PBEsol+D3 gives the (100) surface of CaCdF4 (Pmmn) (7.8 Å film) a surface energy σ of 0.9 J/m².
WC gives Ta2Si (I4/mcm) a density of states within about 0.4 eV of the Fermi energy of 0.594 states/eV per atom.
DFT (PBEsol) predicts that the (010) nickel monosilicide surface (#59) (6.6 Å film) has a density of states within about 0.2 eV of the Fermi energy of 0.358 states/eV per atom.
r2SCAN meta-GGA gives the (100) Y2Sc2InN5 surface (#12) (19.1 Å film) a WF of 3.3 eV.